Computed values

| crystal | space group | system | functional | maximum host-atom displacement Δr_max [Å] |
|---|---|---|---|---|
| PtNi₄CuAl₆ | P4mm, No. 99 | neutral Al antisite on the Ni site (site 1 of 4), 24 atoms/cell | r²SCAN | 0.140 |
| SrNbIr₂Al | I4̄m2, No. 119 | neutral interstitial Ir, 25 atoms/cell | r²SCAN | 0.524 |
| VPt₁₄Ni | P4/mmm, No. 123 | neutral H in an interstitial position, 32 atoms/cell | r²SCAN | 0.053 |
| Pd6AgBi | P4/mmm | neutral N interstitial, 32-atom cell | r²SCAN | 0.180 |